Computed values

LiSr2Mg2AlN4 in P1 by DFT-r2SCAN -> mass density 3.85 g cm⁻³, energy relative to the most stable decomposition products 27 meV/atom, atomisation energy per atom 4.11 eV per atom